Calculated properties

Calculations on C14H11N2O11Tb (P-1) with r2SCAN+rVV10 (remark: 4f levels left out) yield a gap slope with pressure of -55.4 meV/GPa, a computed gap slope with log volume of 1.28 eV, a computed least direct gap slope with log volume of 0.86 eV and a hydrostatic bulk modulus of 23.1 GPa.
Calculations on Co2(TeO3)Cl2 (P21/m) with r2SCAN+U+rVV10 yield a gap slope with pressure of -16.7 meV/GPa, a computed gap slope with log volume of 0.82 eV, a computed least direct gap slope with log volume of 0.92 eV, a log moment slope with log volume of 0.03 and a hydrostatic bulk modulus of 49.1 GPa.